| Formula | Symmetry | Case | Theory | Remark | Result |
|---|---|---|---|---|---|
| wurtzite GaN | P63mc | defect pair of a N vacancy defect and a Fe dopant on a Ga site, charge 0, spin 2, about Cs symmetry, nucleus: Ga with 4 N at 1.95 Å, 3.22 Å from the atom with the most spin | r²SCAN on HSE06 geometries | - | ⁶⁹Ga quadrupole coupling constant -3.40 MHz; net unpaired spin inside the atomic Voronoi polyhedron 0.009 electrons |
| near-interface C dangling bond with three Si back-bonds at SiO2 on both polar faces of 4H-SiC, in model 3 | - | 0.7 Å into the 4H-SiC from interface 2, the C face, (000-1), of 4H-SiC against SiO2, total charge 0, reaction: C• + H2 → C-H + H | r2SCAN meta-GGA | one path at one site in one model; the same calculation in HSE06 missed its lab check | energy of the initial state with respect to the neutral dangling bond plus free H2 0.06 eV; energy of the transition state with respect to the neutral dangling bond plus free H2 0.36 eV; final-state energy on the reaction path, measured from the unreacted neutral dangling bond and isolated H2 0.19 eV; reaction energy from isolated reactants to isolated products 0.23 eV |